* orthorhombic GaTiSb (Fdd2): MACE-MPA-0 (machine-learned potential) (remark: without LO-TO splitting) highest zone-center phonon 195 cm⁻¹
* orthorhombic Ga₂BAs₃ (Imm2), -1% biaxial strain parallel to (010): PBE (remark: without LO-TO splitting) highest zone-center phonon 591 cm⁻¹
* C, 2D sheet, ε_biax = +0.8% in plane: SCC-DFTB+LJ (tight binding) (remark: without LO-TO splitting) highest zone-center phonon 1719 cm⁻¹
* monoclinic Cu₄AgRh (Cm): PET-OMat-S (machine-learned potential) (remark: without LO-TO splitting) highest zone-center phonon 232 cm⁻¹
* MoS₂, 2D sheet: GFN1-xTB (tight binding) (remark: without LO-TO splitting) highest zone-center phonon 410 cm⁻¹
* orthorhombic In₄Ag (Ccce): PBE (remark: without LO-TO splitting) highest zone-center phonon 136 cm⁻¹
* rhombohedral VTi₄CN₄ (R3m): SevenNet-l3i5 (machine-learned potential) (remark: without LO-TO splitting) highest zone-center phonon 605 cm⁻¹
* MgSnS2 (P4/mmm): MACE-MPA-0 (machine-learned potential) (remark: without LO-TO splitting) highest zone-center phonon 182 cm⁻¹